Computed values

## Pt3TeSSe4 (space group Cm, no. 8)
r2SCAN results
remark: doubtful: it includes the strain energy of another functional's geometry
formation energy referenced to the Cm phases of Pt3S2Se4 and Pt3Te2Se4: 4.644 meV per atom